Simulation summary

With DFT-HSE06, we obtain for CoCaSb<sub>2</sub> (No. 129) an electronic DOS in a window of about ±0.2 eV centered on the Fermi energy of 0.246 states/eV per atom, a spin polarization P close to the Fermi level of 31.96 % and a largest single-site spin moment (m<sub>max</sub>) of 1.796 Bohr magnetons.

Calculations on In<sub>3</sub>Au<sub>4</sub>Sb (No. 65) with DFT-HSE06 (remark: doubtful: it includes the strain energy of another functional's geometry) yield a heat of formation of -0.09 eV per atom.

Calculations on In<sub>8</sub>CuAuNi<sub>2</sub> (No. 89) with rev-vdW-DF2 yield a calculated bandgap energy of 0.00 eV.

With rVV10, we obtain for C<sub>2</sub>H<sub>6</sub>Hg (No. 14) (pressurized to 1 GPa) (remark: doubtful) a m<sub>h</sub>* (harmonic average over directions) of 1.757 m_0.

With r²SCAN+rVV10, we obtain for Cu<sub>2</sub>Co<sub>7</sub>Y<sub>3</sub> (No. 166) a calculated bandgap energy of 0.00 eV.

With DFT-PBEsol, we obtain for Au<sub>5</sub>Fe<sub>3</sub> (No. 10) (remark: not the ground state) an average volume per atom of 15.4 Å^3/atom.

With TASK, we obtain for HgNaSe (No. 12) (uniaxially strained by +2% along [001]) an electron effective mass of 0.38 m_0.

With DFT-r2SCAN, we obtain for Be<sub>2</sub>Mg<sub>3</sub>Se<sub>4</sub>Te (No. 44) an average volume per atom of 23.4 Å^3/atom.

Calculations on NbTl<sub>2</sub>O<sub>3</sub>F (No. 107) (-1.5% [100] uniaxial strain, lateral dimensions fixed) with PET-OMat-S (machine-learned potential) yield an energy difference ΔE with respect to the unstrained lattice of 1.866 meV atom⁻¹ and an applied uniaxial stress (σ > 0 for tension) of -2.225 GPa.

Calculations on Mn<sub>2</sub>PdGaN (No. 123) with PET-OMat-S (machine-learned potential) (remark: not the ground state) yield a minimum optical phonon frequency ω<sub>min</sub> at the Γ point (imaginary modes negative) of 94.84 cm⁻¹.

Calculations on manganese aluminum (No. 123) (uniaxially strained by -1.5% along [001]) with PBEsol+SOC yield an electronic DOS in a window of about ±0.2 eV centered on the Fermi energy of 0.547 states/eV per atom, a largest single-site spin moment (m<sub>max</sub>) of 2.249 Bohr magnetons and a maximum magnitude of the site-projected orbital moment of 0.030 Bohr magnetons. In the lab, unstrained MnAl (τ, P4/mmm) shows an ordered moment of 1.94 μB (for Mn).

With HLE17, we obtain for Sn<sub>2</sub>Ti<sub>3</sub>Hf (No. 156) an electronic DOS in a window of about ±0.4 eV centered on the Fermi energy of 0.952 states/eV per atom.